PdK₂Br₄Cl₂ (No. 12)
functional: r²SCAN+rVV10
mean Bader effective charge QB of K: 0.87 e
mean Bader effective charge QB of Pd: 0.82 e
mean Bader effective charge QB of Br: -0.39 e
mean Bader effective charge QB of Cl: -0.49 e

C₄H₄N₈ (No. 14)
functional: r²SCAN+rVV10
mean Bader effective charge QB of C: 0.41 e
mean Bader effective charge QB of H: 0.17 e
mean Bader effective charge QB of N: -0.29 e

C₃₂H₃₀Ag₂N₄O₈ (No. 2)
functional: r²SCAN+rVV10
mean Bader effective charge QB of Ag: 0.64 e
mean Bader effective charge QB of C: 0.22 e
mean Bader effective charge QB of O: -1.27 e
mean Bader effective charge QB of N: -1.30 e
mean Bader effective charge QB of H: 0.24 e

intermetallic CaLa₂Ga (No. 63)
functional: r2SCAN meta-GGA
mean Bader effective charge QB of Ca: 1.15 e
mean Bader effective charge QB of La: 0.52 e
mean Bader effective charge QB of Ga: -1.98 e